{"compound": "Na2TaSbO6", "space_group": "Fm-3m", "system": "at 12 GPa", "method": "HSEsol", "calculated lowest direct band-gap energy E_dir [eV]": 5.495}
{"compound": "CdGeAs4P2", "space_group": "P-6m2", "system": "at 6 GPa", "method": "PBE+D3(BJ)", "N(E) within ~0.2 eV of E_F [states/eV per atom]": 0.294}
{"compound": "magnesium metastannate", "space_group": "Cm", "method": "MACE-MPA-0 (machine-learned potential)", "formation energy [eV atom⁻¹]": -2.05}
{"compound": "O3-type NaVS2", "method": "DFT (r2SCAN)", "remark": "doubtful: it includes the strain energy of another functional's geometry", "formation energy [eV atom⁻¹]": -1.35}
{"compound": "Zn2SSe", "space_group": "P3m1", "system": "-3.6% (0001) biaxial strain", "method": "rVV10", "electron effective mass [mₑ]": 0.12}
{"compound": "Mn9B2Ge4", "space_group": "I-42m", "method": "DFT (PBE)", "formation energy [eV atom⁻¹]": -0.18}
{"compound": "RbKHo2S4 (rubidium potassium holmium sulfide)", "space_group": "C2/m", "method": "PET-OMat-S (machine-learned potential)", "remark": "without LO-TO splitting", "ω_max(Γ) [cm^-1]": 268}
{"compound": "In2AlSb2As", "space_group": "P3m1", "method": "DFT (PBEsol)", "formation energy [eV atom⁻¹]": -0.11}